h-BN [#194]
functional: r2SCAN+D4
ΔEf: -1.4 eV/atom
measured: formation enthalpy = -60.2 kcal/mol (hexagonal, 298 K, fluorine combustion calorimetry)

GaCuPd2 [#139]
functional: r2SCAN meta-GGA
ΔEf: -0.5 eV/atom

orthorhombic ZnSb [Pbca]
functional: r2SCAN+rVV10
ΔEf: -0.1 eV/atom
measured: formation enthalpy = -3.5 kcal/mol (298 K)

Pd4HfMg3 [#229]
functional: DFT (PBEsol)
ΔEf: -0.7 eV/atom